DFT results

Interstitial Ag in Sr3W2O9 in C2/c was studied in r²SCAN, where its ΔV$_{rel}$(Ag_i) equals 59.8 Å^3 and its change in total magnetization of the cell upon insertion of one Ag atom equals 0.00 μB.

Ag$_\text{i}$ in orthorhombic perovskite ZrPbO$_{3}$ in Pbam was studied in r²SCAN, where its ΔV$_{rel}$(Ag_i) equals 31.6 Å^3 and its change in total magnetization of the cell upon insertion of one Ag atom equals 0.00 μB.